Computed values

formula & space group & system & functional & remark & result \\
\hline
GeSc$_2$Se$_2$Te$_2$ & I$\bar{4}$m2, tetragonal & -3.6% biaxial strain in the (001) plane, other dimensions held & PBE & - & E$_{strain}$ 34.57 meV per atom; mean biaxial stress (tension positive) -6.385 GPa \\
Na$_2$Zn$_2$CSe & P4mm, tetragonal & -2.4% uniaxial strain along [001] & RPBE+D3 & - & conduction-band effective mass 0.13 m_0 \\
1T-SnSSe & - & - & PBE+D3(BJ) & doubtful & average high-frequency dielectric constant 10.22 \\
germanium tetrahydride & Cmcm, orthorhombic & - & r2SCAN & - & volume per atom 8.8 Å³ per atom \\